{"compound": "hydroxylated (0001) face of hexagonal La2O3 at an areal OH density of 10.0 nm⁻²", "system": "reaction [C6H5N]H* + Hf(NMe2)4 → [C6H5N]Hf(NMe2)3* + HNMe2 (Hf(NMe2)4 = tetrakis(dimethylamido)hafnium) at a full inhibitor layer of aniline (bound by aniline + OH* → C6H6N* + H2O; 3.3 per nm²), less one molecule per cell,, in-plane cell area 1.20 nm²", "method": "r2SCAN+rVV10", "remark": "the slab has a lower form; the surface has many forms, and lower ones may exist", "reacting H-N distance at the transition state (shorter of two) [Å]": 1.30, "reacting H-N distance at the transition state (longer of two) [Å]": 1.33, "reacting Hf-N distance at the transition state (shorter of two) [Å]": 2.17, "reacting Hf-N distance at the transition state (longer of two) [Å]": 2.46}
{"compound": "bare Mo(110)", "system": "MoCl5 adsorbed on a full inhibitor layer of phenylphosphonic acid (bound by PhPO3H2 → PC6H6O3* + ½ H2; 2.0 per nm²), less one molecule per cell,, 1.54 nm² cell", "method": "transition-state theory on rev-vdW-DF2//r2SCAN+rVV10", "remark": "not checked against measurements; its electronic state is in doubt; with estimated vibrations", "Arrhenius activation energy of molecular desorption (400 °C) [eV]": 6.48, "log10 of the rate constant of molecular desorption in s⁻¹ (250 °C)": -44.4, "log10 of the rate constant of molecular desorption in s⁻¹ (400 °C)": -30.5, "log10 of the rate constant of molecular desorption in s⁻¹ (550 °C)": -21.6}
{"compound": "model of the native oxide film on cobalt, wurtzite CoO(0001) with bridging OH at a surface density of 5.7 nm⁻²", "system": "reaction C4H9O3P* + H* + H2O → BuPO3H2 + OH* at a full inhibitor layer of butylphosphonic acid (bound by BuPO3H2 → PC4H10O3* + H*; 2.8 per nm²), in-plane cell area 1.40 nm²", "method": "HSE06-D3(BJ)//r2SCAN+rVV10", "remark": "r2SCAN+rVV10 missed its lab check on layers' densities and losses; other bonds change too", "reaction energy (from the separated reactants to the separated products) [eV]": 2.12}
{"compound": "amorphous SiO2 with 4.1 OH per nm²", "system": "HfCl4 adsorbed on a full inhibitor layer of benzoic acid (bound by PhCOOH + OH* → C7H5O2* + H2O; 3.4 per nm²), 1.45 nm² cell", "method": "ωB97M-V//r2SCAN+rVV10", "remark": "not checked against measurements; one patch of a glass that a learned potential made; the slab has a lower form", "molecular adsorption energy (negative if bound) [eV]": -1.12}
{"compound": "bare TaN(100) (cubic, distorted)", "system": "reaction hexyne → C6H10* (in which its C bonds to the surface's N; hexyne = 3-hexyne), in-plane cell area 1.54 nm², pressure of the gas 10 Pa", "method": "transition-state theory on optB88-vdW//r2SCAN+rVV10", "remark": "r2SCAN+rVV10 missed its lab check on sticking probabilities; a structure isn't fully relaxed; its electronic state is in doubt; the ideal slab's distortion is peculiar to this cell; the product can fall back, so it assumes a further step that takes 1 s; with estimated vibrations", "log10 of the net rate per site in s⁻¹, ignoring competing reactions (150 °C)": -4.8, "log10 of the net rate per site in s⁻¹, ignoring competing reactions (250 °C)": -4.0, "log10 of the net rate per site in s⁻¹, ignoring competing reactions (350 °C)": -3.6, "log10 of the net rate per site in s⁻¹, ignoring competing reactions (450 °C)": -3.3}
{"compound": "amorphous HfO2 with 6.7 OH/nm²", "system": "reaction O-[C8H11O2Si]* + HfCp(NMe2)3 → O-Hf(C5H5)(NMe2)2* + [C8H11O2Si]NMe2* (HfCp(NMe2)3 = (cyclopentadienyl)tris(dimethylamido)hafnium) at a full inhibitor layer of trimethoxy(phenyl)silane (bound by SiPh(OMe)3 + H* → SiC8H11O2* + CH4O; 2.5 per nm²), less one molecule per cell,, in-plane cell area 1.19 nm²", "method": "rev-vdW-DF2//r2SCAN+rVV10", "remark": "not checked against measurements; a spectator ligand has slipped on or left its metal; one patch of a glass that a learned potential made; other bonds change too; the reference layer relaxed to a lower form", "reaction energy (from the separated reactants to the adsorbed products) [eV]": 0.92}
{"compound": "Si(100)-(2×1):OH,H (one pair per dimer, OH confined to one side of the dimer row)", "system": "reaction Ru(dmbd)(CO)3 → Ru(dmbd)(CO)2* + CO (Ru(dmbd)(CO)3 = tricarbonyl(2,3-dimethylbutadiene)ruthenium), in-plane cell area 1.18 nm²", "method": "ωB97M-V//r2SCAN+rVV10", "remark": "not checked against measurements", "reaction energy (from the separated reactants to the adsorbed products) [eV]": 0.48, "reaction energy (from the separated reactants to the separated products) [eV]": 0.55, "desorption energy of the gaseous product [eV]": 0.07}
{"compound": "amorphous Ta2O5 with 4.7 OH per nm², carrying the product of O-H* + MoOF4 → O-MoOF3* + HF", "system": "reaction MoOF3* + H2 → MoHOF2* + HF, in-plane cell area 1.27 nm², pressure of the gas 10 Pa", "method": "transition-state theory on ωB97M-V//r2SCAN+rVV10", "remark": "not checked against measurements; an unconfirmed saddle; one patch of a glass that a learned potential made; the precursor's own reaction is doubtful; the slab has a lower form; with estimated vibrations", "log10 of the net rate per site in s⁻¹, ignoring competing reactions (150 °C)": -12.2, "log10 of the net rate per site in s⁻¹, ignoring competing reactions (250 °C)": -9.3, "log10 of the net rate per site in s⁻¹, ignoring competing reactions (350 °C)": -7.3, "log10 of the net rate per site in s⁻¹, ignoring competing reactions (450 °C)": -5.9}